Computed values

Crystal	Space group	System	Theory	Remark	Result
Os	P63/mmc	free-standing 0.46 nm diameter [0001] nanowire, 5 atoms per repeat	r2SCAN	this method missed its lab check on elements' work functions; the relaxation wasn't fully converged; magnetic here, unlike the bulk, perhaps spuriously	Φ 4.49 eV
4H-carborundum	-	chlorine-on-carbon substitution complexed with a silicon-on-carbon antisite, 4H polytype, charge +3, C1 symmetry, local vibrational mode: the 2nd highest of 2, in a phonon gap	PBEsol at r2SCAN's lattice	its lab check passed, but had no case like this	harmonic wavenumber 669 cm-1
formation of CH₂C* and H* from CH₃C* on the Mo/N-terminated β-Mo₂N(001) slab	-	-	r2SCAN+rVV10//rev-vdW-DF2	the same calculation in rev-vdW-DF2 missed its lab check	ETS − EIS, with the adsorbed reactant as initial state 0.38 eV
Si-N cleavage reaction in silicon nitride wet etching by aqueous OH⁻ (model cluster Si(OH)₃-NH₂)	-	1 further explicit water, etchant at 1 mol/L, associative path	LC-ωPBE-D3(BJ)/SMD//B3LYP-D4	this method missed its lab check; with so few waters the separated reactants lie too high, so the etchant seems too reactive	ΔG of the product complex vs. separated reactants (25 °C) -59.2 kJ/mol
amorphous Al2O3 with 7.2 OH per nm²	-	trimethoxy(phenyl)silane adsorbed, 2.22 nm² cell, gas at 10 Pa	transition-state theory on optB88-vdW//r2SCAN+rVV10	not checked against measurements; one patch of a glass that a learned potential made; the slab has a lower form	log10(equilibrium coverage) of the molecularly adsorbed species at 250 °C, as a fraction of sites and with reactions neglected -0.5
MeOH adsorbed on bare AlN(10-10)	-	coverage 1.08 per nm², intact	r2SCAN+rVV10	at best metastable, as a reacted form is lower in r2SCAN+rVV10	length of the shortest adsorbate-to-surface O-Al bond 1.90 Å; largest-magnitude change in C-O bond length on adsorption (signed) 0.033 Å; largest-magnitude change in O-H bond length on adsorption (signed) 0.013 Å; largest-magnitude change in C-H bond length on adsorption (signed) -0.007 Å
polar orthorhombic (Pca21) HfO2 with Ca on 3.12% of the cation sites and compensating vacancies on 1.56% of the O sites	-	(001) film at +2% biaxial strain, one quasi-random Hf31CaO63 cell	r2SCAN+rVV10	-	Z*(Ca), mean 2.53 e; Z*(Hf), mean 5.16 e; Z*(O), mean -2.58 e
CH₃C(NH)NH₂ on Al/Co-terminated CoAl(110)	-	-	optB88-vdW//rev-vdW-DF2	the same calculation in rev-vdW-DF2 missed its lab check on binding energies	G_ads (harmonic), 10 Pa, 200 °C -0.22 eV; G_ads (harmonic), 10 Pa, 300 °C 0.09 eV; G_ads (harmonic), 10 Pa, 400 °C 0.39 eV